{"formula": "process H₂O + GeF₂(GeH₃)₂ → GeH₄ + GeF₂(OH)(GeH₃) in the aqueous phase", "case": "undissociated molecules at 1 mol/L in pure water, no explicit solvent", "xc": "r2SCAN-D4/SMD//B3LYP-D4", "remark": "checked against only a few measurements", "ΔG at 25 °C [kJ/mol]": -24.2}
{"formula": "aqueous reaction CH3C(O)OOH + H16OSi10 (SMILES O[Si]12[SiH2][SiH]3[SiH2][SiH]([SiH2][SiH]([SiH2]3)[SiH2]1)[SiH2]2) → CH3COOH + H16O2Si10 (SMILES O[Si]12O[SiH2][SiH]3[SiH2][SiH]([SiH2][SiH]([SiH2]3)[SiH2]1)[SiH2]2)", "case": "undissociated molecules at 1 mol/L in pure water, no explicit solvent", "xc": "r2SCAN-D4/SMD//B3LYP-D4", "remark": "checked against only a few measurements", "ΔG at 25 °C [kJ/mol]": -481.6}
{"formula": "the aqueous reaction H2SO4 + Si(OH)3(NHSiH3) → SiH3(NH2) + Si(OH)3(OS(O)2(OH))", "case": "undissociated molecules at 1 mol/L in pure water, no explicit solvent", "xc": "ωB97M-V/SMD//B3LYP-D4", "remark": "checked against only a few measurements", "ΔG at 25 °C [kJ/mol]": -23.0, "reaction energy (electronic, no ZPE or thermal corrections) [kJ/mol]": -25.7}
{"formula": "the aqueous reaction SiH2(NH2)(NHSiH3) + H3PO4 → P(O)(OH)2(OSiH2NH2) + SiH3(NH2)", "case": "undissociated molecules at 1 mol/L in pure water, no explicit solvent", "xc": "PBE0-D3(BJ)/SMD//B3LYP-D4", "remark": "checked against only a few measurements", "ΔG at 25 °C [kJ/mol]": -43.1}
{"formula": "reaction in water with HF and Si(NH₂)₃(NHSi(NH₂)₃) as reactants and SiF(NH₂)₃ and Si(NH₂)₄ as products", "case": "undissociated molecules at 1 mol/L in pure water, no explicit solvent", "xc": "ωB97M-V/SMD//B3LYP-D4", "remark": "checked against only a few measurements; the continuum hydrates HF too weakly", "ΔG at 25 °C [kJ/mol]": -89.8, "reaction energy (electronic, no ZPE or thermal corrections) [kJ/mol]": -75.9}
{"formula": "process H₂O₂ + Si(SiH₃)₃(OSiH₃) → H₂O + Si(SiH₃)₂(OSiH₃)₂ in the aqueous phase", "case": "undissociated molecules at 1 mol/L in pure water, no explicit solvent", "xc": "PBE0-D3(BJ)/SMD//B3LYP-D4", "remark": "checked against only a few measurements", "ΔG at 25 °C [kJ/mol]": -489.6}
{"formula": "process HF + SiH₂Br(SiH₃) → HBr + SiH₂F(SiH₃) in the aqueous phase", "case": "undissociated molecules at 1 mol/L in pure water, no explicit solvent", "xc": "ωB97M-V/SMD//B3LYP-D4", "remark": "checked against only a few measurements; the continuum hydrates HF too weakly", "ΔG at 25 °C [kJ/mol]": -20.3, "reaction energy (electronic, no ZPE or thermal corrections) [kJ/mol]": -14.0}
{"formula": "the aqueous reaction HF + Si(OH)3(OGa(OH)2(H2O)) → SiF(OH)3 + Ga(OH)3(H2O)", "case": "undissociated molecules at 1 mol/L in pure water, no explicit solvent", "xc": "ωB97M-V/SMD//B3LYP-D4", "remark": "checked against only a few measurements; the continuum hydrates HF too weakly", "ΔG at 25 °C [kJ/mol]": -23.9, "reaction energy (electronic, no ZPE or thermal corrections) [kJ/mol]": -3.7}